We ran HSE06+D3(BJ) on PtTeSeS₃ [P1, No. 1] (remark: doubtful) and found that its theoretical VBM–CBM gap is 0.4 eV.
When the thallium cadmium bromide TlCdBr₃ [Pnma, No. 62] is calculated with HSE, the theoretical VBM–CBM gap is 3.7 eV.
When a (0001) slab of intermetallic Ca₂Mg₄Zn [R-3m, No. 166] (14.8-Å-thick slab) is calculated with LDA, the theoretical VBM–CBM gap is 0.0 eV.
When intermetallic SrMgPd₄Sn₂ [R-3m, No. 166] is calculated with r²SCAN, the theoretical VBM–CBM gap is 0.0 eV.